First-principles data

formula, case, method, remark, result
O_i point defect near the interface of a-ZrO2 on a-Al2O3, "5.3 Å inside a-ZrO2 from interface 1, Zr coordination number 3 (q = +2) and 3 (q = -2)", r2SCAN, one site in one model; the glass itself may hold the carrier; the defect moves or rebonds away from this site; not converged with the cell's size; its depth differs with its charge; the same calculation in HSE06 missed its lab check, +2/0 trap level above the valence band edge of amorphous ZrO2 0.05 eV
defect complex V_O + 2 H near the heterointerface of an amorphous ZrO2 film on amorphous SiO2, at a depth of 0.3 Å in amorphous ZrO2 from interface 1, HISS, one site in one model; the passivant doesn't stay bonded at the defect; a nearby site is lower; a lower state of another sort isn't counted; an unsure charge correction; the same calculation in HSE06 missed its lab check, +4/+2 trap level above the valence band edge of amorphous ZrO2 3.16 eV